First-principles data

Formula; Space group; Case; Theory; Remark; Result
SiGe; -; In_{i} diffusion, ordered zinc-blende, q=+1; HSE06 hybrid DFT; In r2SCAN the search met a form with two or more host atoms on other elements' sites, 1.3 eV under the path's top; migration energy barrier for 3D percolation 1.60 eV
InP; F-43m; diffusion of the N_{P}-V_{P} complex, zinc-blende, q=-1; HSE06 hybrid DFT; -; "migration energy (Em) for three-dimensional transport 2.02 eV; energy of the highest-lying transition state in which the impurity atom moves 2.02 eV"
SiC; -; N migration by the interstitial mechanism, 4H, charge 0, unpaired electrons: 1; RPA+ on HSE06's orbitals; "The program warned of lost_moment; this method missed its lab check"; migration barrier in the (0 0 1) plane 2.44 eV
Hf7Ca2O16; R-3; Ca vacancy (V_{Ca}) diffusion, ion charge: 2, path: the easiest; HSE06 on a learned potential's paths; -; migration energy 1.26 eV